First-principles data

Compound; Symmetry; Case; Functional; Tc (anisotropic Eliashberg, r2SCAN, any SOC correction included) [K]
Ti3Nb2C3N2; P-3m1; -; anisotropic Eliashberg theory in r2SCAN; 11.4
Ti2Nb2C3Cl2; R3m; -; anisotropic Eliashberg theory in r2SCAN; 2.0
ZrNb2C3; P4/nmm; spin-orbit: if heavy; anisotropic Eliashberg theory in r2SCAN; 16.1
Ru2VGa; Fm-3m; spin-orbit: if heavy; anisotropic Eliashberg theory in r2SCAN; 0.0
MgSc5S6; P-3m1; spin-orbit: if heavy; anisotropic Eliashberg theory in r2SCAN; 6.0
Nb2BN; Cmcm; spin-orbit: if heavy; anisotropic Eliashberg theory in r2SCAN; 10.9
Nb3Se2; I4/mmm; -; anisotropic Eliashberg theory in r2SCAN; 0.4
ScZr6N8; Fm-3m; -; anisotropic Eliashberg theory in r2SCAN; 1.9
V2RuSi; Ama2; spin-orbit: if heavy; anisotropic Eliashberg theory in r2SCAN; 0.4
ScZr4N4; I4/m; -; anisotropic Eliashberg theory in r2SCAN; 13.1
V5MoGe2; P-4m2; spin-orbit: if heavy; anisotropic Eliashberg theory in r2SCAN; 19.3
Mg2NbB6; P6/mmm; spin-orbit: if heavy; anisotropic Eliashberg theory in r2SCAN; 1.5